Simulation summary

Compound  System  Method  Remark  ¹⁷⁷Hf A-tensor eigenvalue of smallest magnitude [MHz]  Hafnium-177 hyperfine interaction tensor eigenvalue with the middle absolute value [MHz]  ¹⁷⁷Hf A-tensor eigenvalue of largest magnitude [MHz]
monoclinic HfO<sub>2</sub>  Ca at the Hf position (Ca<sub>Hf</sub>), charge -1, spin 1/2, about C1 symmetry, nucleus: Hf with 7 O at 2.05 to 2.24 Å, 3.84 Å from the atom with the most spin  HSE06 hybrid DFT  this charge is never the stable one; the isotropic part lacks core polarization  -2.52  -2.59  -2.67